formula  symmetry  system  theory  remark  result
monoclinic HZO  P2_1, no. 4  interstitial sodium, ordered phase of the alloy  DFT-HSE06  -  distance between Na and its nearest neighbor O in the +1 charge state 2.00 Å; distance between Na and its nearest neighbor O in the 0 charge state 2.02 Å
tetragonal PbTiO3  P4mm  Na on Pb's site  DFT-HSE06  -  distance between Na and its nearest neighbor O in the -1 charge state 2.42 Å; Na displacement from the ideal lattice site, charge state -1 0.14 Å
orthorhombic hafnia  Pca2_1, no. 29  interstitial sodium  DD-RSH-CAM  this charge state isn't settled  distance between Na and its nearest neighbor O in the -1 charge state 1.99 Å
ferroelectric LiTaO3  R3c  Na on Ta's site  DFT-r2SCAN  this charge state isn't settled  distance between Na and its nearest neighbor O in the -2 charge state 2.16 Å; Na displacement from the ideal lattice site, charge state -2 0.13 Å; distance between Na and its nearest neighbor O in the -4 charge state 2.17 Å; Na displacement from the ideal lattice site, charge state -4 0.13 Å
rutile germania  -  sodium-for-germanium substitution  DFT-HSE06  -  distance between Na and its nearest neighbor O in the -1 charge state 2.05 Å; Na displacement from the ideal lattice site, charge state -1 0.00 Å; distance between Na and its nearest neighbor O in the -2 charge state 2.05 Å; Na displacement from the ideal lattice site, charge state -2 0.03 Å; distance between Na and its nearest neighbor O in the -3 charge state 2.06 Å; Na displacement from the ideal lattice site, charge state -3 0.00 Å
monoclinic zirconium dioxide  P2_1/c, no. 14  interstitial sodium  DD-RSH-CAM  -  distance between Na and its nearest neighbor O in the +1 charge state 2.03 Å; distance between Na and its nearest neighbor O in the 0 charge state 2.04 Å
beta-gallium(III) oxide  -  sodium-for-gallium substitution, 4i lattice site, nearest-neighbour shell of 6 O atoms, mean separation 1.99 Å  DD-RSH-CAM  -  distance between Na and its nearest neighbor O in the +1 charge state 2.16 Å; Na displacement from the ideal lattice site, charge state +1 0.15 Å; distance between Na and its nearest neighbor O in the -1 charge state 2.12 Å; Na displacement from the ideal lattice site, charge state -1 0.07 Å; distance between Na and its nearest neighbor O in the -2 charge state 2.12 Å; Na displacement from the ideal lattice site, charge state -2 0.03 Å
rhombohedral indium gallium zinc oxide  R3m, no. 160  sodium-for-gallium substitution  DFT-HSE06  -  distance between Na and its nearest neighbor O in the 0 charge state 2.09 Å; Na displacement from the ideal lattice site, charge state 0 0.46 Å; distance between Na and its nearest neighbor O in the -1 charge state 2.10 Å; Na displacement from the ideal lattice site, charge state -1 0.06 Å; distance between Na and its nearest neighbor O in the -2 charge state 2.13 Å; Na displacement from the ideal lattice site, charge state -2 0.07 Å
hexagonal La2O3  P-3m1  Na on La's site  DFT-r2SCAN  -  distance between Na and its nearest neighbor O in the 0 charge state 2.24 Å; Na displacement from the ideal lattice site, charge state 0 0.37 Å; distance between Na and its nearest neighbor O in the -2 charge state 2.32 Å; Na displacement from the ideal lattice site, charge state -2 0.15 Å